We ran r2SCAN meta-GGA on interstitial H in amorphous In-Ga oxide (In:Ga = 2:1) (charge +1, as a hydroxyl whose O is bonded to In at 2.19 Å, In at 2.23 Å, In at 2.40 Å, with the next O 2.24 Å from H) (remark: a learned potential made the glass; this method's wavenumbers just missed their lab check) and found that its calculated harmonic O-H stretch frequency is 3513 cm⁻¹, its O-H bond length is 0.980 Å and its Bader charge on H is 0.60 e.
When dissociative electron attachment to gas-phase SnH2(OH2) giving SnH(OH2)⁻ (a weakly bound complex of fragments) + H is calculated with PBE0-D3(BJ)//ωB97X-D3(BJ) (remark: not checked against measurements), the 0 K thermochemical threshold energy is 1.38 eV.
We ran rev-vdW-DF2//r²SCAN+rVV10 on the reaction AlH* + F* + SiH4(g) → AlH2* + SiH3F(g) at a top Al atom (originally bonded to 5 F) on α-AlF3(01-12) at the pentacoordinated surface site (1.92 nm² cell) (remark: not checked against measurements; a state may be metastable) and found that its reaction energy of the ligand uptake step is 1.04 eV.
We ran DD-PBE0 on HSE06 geometries on the vacancy–vacancy complex (Vac_{O}–Vac_{O}) in wurtzite ZnO (charge +1, spin 1/2, about C1 symmetry, nucleus: Zn with 3 O at 1.95 to 1.97 Å, 5.58 Å from the atom with the most spin) (remark: this charge is never the stable one; the isotropic part lacks core polarization) and found that its isotropic part of the zinc-67 hyperfine coupling is 34.4 MHz and its axial component (A∥ − A_iso)/2 of the ⁶⁷Zn hyperfine tensor is 1.54 MHz.
We ran PBE0-D3(BJ)//ωB97X-D3(BJ) on the gas-phase dissociative electron attachment e⁻ + MnS → Mn + S⁻ (remark: not checked against measurements) and found that its 0 K thermochemical threshold energy is 1.16 eV.
We ran r²SCAN on HSE06 geometries on the vacancy–Sn complex (Vac_{Zn}–Sn_{Ga}) in ZnGaInO4 [P2/m] (Ga and Zn ordered in rows, charge 0, spin 1/2, about C1 symmetry, nucleus: In with 6 O at 2.13 to 2.22 Å, 2.22 Å from the atom with the most spin, the higher in isotropic coupling's size of 2 such) (remark: this charge is never the stable one) and found that its quadrupolar coupling constant CQ of ¹¹⁵In is 186 MHz and its atomic spin population (Voronoi partitioning) is -0.005 electrons.
When the O–N complex (O_{i}–N_{C}) in 4H-SiC (4H polytype, charge -1, on the C site with 4 Si at 1.89 Å) is calculated with r2SCAN meta-GGA, the C Bader charge (one atom, 3.6 Å from the defect center) is -2.69 e, the mean Bader charge per atom for 2 Si atoms lying 3.7 Å from the defect center is 2.71 e, the C Bader charge (one atom, 3.8 Å from the defect center) is -2.75 e, the mean Bader charge per atom for 2 Si atoms lying 4.2 Å from the defect center is 2.75 e and the C Bader charge (one atom, 4.6 Å from the defect center) is -2.71 e.
When the clean IrO2(110) surface with an adsorbed Ru_2 cluster (lowest form found, unreacted with the surface) is calculated with DFT (PBEsol) (remark: the same calculation in r2SCAN+rVV10 missed its lab check; may include a change of the surface itself; the thin slab distorts), the island binding energy per atom with respect to well-separated adatoms (> 0 if bound) is 0.92 eV and the detachment energy of one atom to an isolated adatom is 1.84 eV.
We ran scalar-relativistic r²SCAN on an isolated pair of neutral Hg atoms (lowest electronic state found, spin-unrestricted) and found that its expectation value of S² at a separation of 2.8 Å is 0.00 and its expectation value of S² at a separation of 3 Å is 0.00.
When Pd3Sr2P3 [Immm] (r2SCAN structure, axes a < b < c) is calculated with r²SCAN+SOC, the average Fermi velocity is 5.38 ×10⁵ m/s.
When HCl on F/H-terminated AlN(10-10) (one F atop every surface Al, one H atop every surface N) (coverage 1.08 per nm², intact) is calculated with r²SCAN+rVV10, the surface distortion energy is 0.02 eV, the E_def(adsorbate) is 0.00 eV, the interaction energy of the deformed adsorbate and surface is -0.46 eV, the nonlocal dispersion contribution to the adsorption energy is -0.13 eV, the adsorption ΔZPE is 0.04 eV and the top harmonic vibrational wavenumber of the adsorbate is 2868 cm⁻¹.
We ran r²SCAN-D4//PBE0-D3(BJ) on gaseous [MnI2]2 (remark: a ground state's spin is unsure) and found that its energy of the undecet relative to the singlet is 12.7 kJ/mol.